| compound | system | theory | remark | adsorption energy (negative if bound) [eV] |
|---|---|---|---|---|
| Zr(NMe2)4 adsorbed on amorphous SiO2 with 4.1 OH per nm² | not dissociated, surface concentration 0.69E14 cm-2 | r²SCAN+rVV10 | this method missed its lab check; one small patch, and a learned potential made the glass; the surface is metastable, as it has a lower form; at best metastable, as a reacted form is lower in r2SCAN+rVV10 | -1.13 |